DFT results

Be2VO3F3 [C2] was studied in r2SCAN, of the electrons alone, at long wavelengths, where its refractive index equals 1.610 and its birefringence equals 0.076. Within r2SCAN+D4, orthorhombic Cu2CdGeF8 [No. 65] is found to have a formation energy of -2.03 eV/atom. Within r2SCAN, trigonal Li2VO2 [No. 164] is found to have a formation energy of -2.07 eV/atom. Within r2SCAN, trigonal ordered Cs0.25Rb0.25Na0.5O [No. 164] is found to have a static dielectric constant of 8.0. Ga2Sb2Te5 [P3m1] was studied in r2SCAN, where its electronic permittivity equals 20.19. tetragonal PrRh2Si2 [No. 139] was studied in r2SCAN, where its bulk modulus equals 144 GPa. cubic Cs2ReI6 [No. 225] was studied in HSE06, where its computed least direct gap equals 2.05 eV. Within r2SCAN+rVV10, rhombohedral Sr2GaN2I [No. 166] (remark: or more) is found to have a hole mass in the heaviest direction of 50 mₑ. Within PBEsol, hexagonal SrPt3Be2 [No. 191] is found to have a volume of 15.3 Å³/atom. Y3BCF [P-3m1] was studied in r2SCAN, where its volume equals 17.9 Å³/atom. tetragonal CaPtN [No. 123] was studied in PBEsol, where its density equals 8.53 g/cm³ and its states at Fermi level equals 0.33 per eV per atom. Within TASK, orthorhombic NaLi2BrCl2 [No. 36] is found to have a computed excess of the least direct gap over the band gap in TASK of 0.00 eV.